DFT results

When a C atom (bonded to H and 2 C; C-C 1.41 Å; one of 3 alike) of intact adsorbed MgCp2 on am-Al2O3 with a surface OH concentration of 7.2 per nm² (areal coverage of 0.90 per square nanometer) is calculated with r²SCAN on r²SCAN+rVV10 geometries (remark: one small patch, and a learned potential made the glass; the surface is metastable, as it has a lower form; partly dissociated, with a bond stretched by over 18%; a bond of the surface opens), the net Bader charge of the carbon atom in the ground state is 0.01 e, the Bader charge on C in the core-hole state, including the charge of the hole is -1.24 e, the Bader electrons gained by the adsorbate upon core-hole creation (overestimates the charge transfer) is 0.11 and the spread of initial-state C 1s binding-energy shifts over like sites (maximum minus minimum) is 0.14 eV.